Within rev-vdW-DF2//r2SCAN+rVV10, the reaction Sc* + F* + HBr(g) → ScBr* + HF(g) at a top Sc atom (originally bonded to 6 F) on ScF$_3$(100) surface at a six-coordinate site (1.62 nm² surface cell) (remark: not checked against measurements) is found to have a reaction energy of the ligand's uptake of 0.08 eV.
Within HSE06-D3(BJ)//r2SCAN+rVV10, the reaction Ag* + Cl* + HI(g) → AgI* + HCl(g) at a top Ag atom (originally bonded to 4 Cl) on AgCl(100) surface (1.81 nm² surface cell) (remark: not checked against measurements; the whole slab distorted, so it may not be the real surface) is found to have a reaction energy of the ligand's uptake of -0.78 eV.
The reaction Al(acac)2* + F* + Hacac(g) → Al(acac)3* + HF(g) at a top Al atom (originally bonded to 6 F) on alpha-AlF$_3$ (01$\bar{1}$2), 6-fold coordinated site (1.92 nm² surface cell) was studied in RPBE//r2SCAN+rVV10 (remark: not checked against measurements; a state may be metastable; crowded by its periodic images), where its reaction energy of the ligand's uptake equals 1.19 eV.
The reaction Ga* + F* + HCOOH(g) → Ga(HCOO)* + HF(g) at a top Ga atom (originally bonded to 3 N and 3 F) on GaN(0001) at θ(F) = 0.75 ML with respect to top-layer Ga (1.40 nm² surface cell) was studied in HSE06-D3(BJ)//r2SCAN+rVV10 (remark: not checked against measurements; the polar slab has an unscreened field), where its reaction energy of the ligand's uptake equals -1.54 eV.
The reaction Cu* + Cl* + NH3(g) → Cu(NH2)* + HCl(g) at a top Cu atom (originally bonded to 4 Cl) on CuCl$_2$(001) surface (1.67 nm² surface cell) was studied in r2SCAN+rVV10 (remark: not checked against measurements; a lower magnetic state may exist), where its reaction energy of the ligand's uptake equals 0.53 eV.
The reaction Zr(tfac)3* + F* + Htfac(g) → Zr(tfac)4* + HF(g) (tfac = trifluoroacetylacetonate) at a top Zr atom (originally bonded to 6 F; already out on the surface, 6.4 Å from its lattice site) on fluorinated ($\bar{1}$11) surface of monoclinic ZrO$_2$ with 18.0 F atoms per nm² (reconstructed surface, 1.33 nm² cell) was studied in ωB97M-V//r2SCAN+rVV10 (remark: not checked against measurements; a state may be metastable; crowded by its periodic images; includes a rearrangement of the surface; the surface has many rebuilt forms, and lower ones may exist; the surface is metastable, as it has a lower form), where its reaction energy of the ligand's uptake equals 0.15 eV.
The reaction In* + en(g) → In(en)* (en = ethylenediamine) at a top In atom (originally bonded to 3 O and 3 F) on fluorinated bixbyite In2O3(111), with 3.4 F per nm² (1.78 nm² cell) was studied in RPBE//r2SCAN+rVV10 (remark: not checked against measurements), where its reaction energy of the ligand's uptake equals -0.16 eV.
The reaction Zr(NH3)* + NH3(g) → Zr(NH3)2* at a top Zr atom (originally bonded to 6 F) on ($\bar{1}$11) surface of β-ZrF$_4$ (1.80 nm² surface cell) was studied in ωB97M-V//r2SCAN+rVV10 (remark: not checked against measurements; a state may be metastable), where its reaction energy of the ligand's uptake equals -0.97 eV.
The reaction Sn(acnac)2* + F* + Hacnac(g) → Sn(acnac)3* + HF(g) (acnac = 4-iminopent-2-en-2-olate) at a top Sn atom (originally bonded to 6 F) on SnF4(001) (1.65 nm² cell) was studied in HSE06-D3(BJ)//r2SCAN+rVV10 (remark: not checked against measurements; a state may be metastable), where its reaction energy of the ligand's uptake equals 0.17 eV.
Within r2SCAN+rVV10, the reaction CaH* + F* + H2(g) → CaH2* + HF(g) at a top Ca atom (originally bonded to 7 F) on CaF$_2$(111) surface (1.52 nm² surface cell) (remark: not checked against measurements) is found to have a reaction energy of the ligand's uptake of 2.55 eV.
The reaction Hf(NMe2)* + F* + HNMe2(g) → Hf(NMe2)2* + HF(g) at the added Hf atom (originally bonded to 6 F) on (100) surface of HfF$_4$ with one extra HfF$_4$ unit (1.52 nm² surface cell) was studied in r2SCAN+rVV10 (remark: not checked against measurements), where its reaction energy of the ligand's uptake equals 1.11 eV.
The reaction Ni* + F* + SiH4(g) → NiH* + SiH3F(g) at a top Ni atom (originally bonded to 5 F) on NiF$_2$(110) surface (1.20 nm² surface cell) was studied in RPBE//r2SCAN+rVV10 (remark: not checked against measurements), where its reaction energy of the ligand's uptake equals -0.55 eV.
The reaction In* + PEt3(g) → In(PEt3)* at a top In atom (originally bonded to 6 F) on InF$_3$(01$\bar{1}$2) surface (1.17 nm² surface cell) was studied in RPBE//r2SCAN+rVV10 (remark: not checked against measurements), where its reaction energy of the ligand's uptake equals -0.35 eV.
The reaction Zr* + Hdmae(g) → Zr(dmae)* + H* (on O) (dmae = 2-dimethylaminoethoxide) at a top Zr atom (originally bonded to 6 O) on clean monoclinic ZrO$_2$($\bar{1}$11) surface (1.33 nm² surface cell) was studied in RPBE//r2SCAN+rVV10 (remark: not checked against measurements), where its reaction energy of the ligand's uptake equals -0.90 eV.
The reaction Ba* + F* + H2(g) → BaH* + HF(g) at a top Ba atom (originally bonded to 7 F) on BaF$_2$(111) surface (1.48 nm² surface cell) was studied in HSE06-D3(BJ)//r2SCAN+rVV10 (remark: not checked against measurements), where its reaction energy of the ligand's uptake equals 2.29 eV.
The reaction Al(OiPr)2* + F* + iPrOH(g) → Al(OiPr)3* + HF(g) at a top Al atom (originally bonded to 3 F and 3 O) on surface-fluorinated α-Al$_2$O$_3$(0001), 10.2 F nm⁻² (reconstructed surface, 1.37 nm² cell) was studied in ωB97M-V//r2SCAN+rVV10 (remark: not checked against measurements; the surface has many rebuilt forms, and lower ones may exist), where its reaction energy of the ligand's uptake equals -0.04 eV.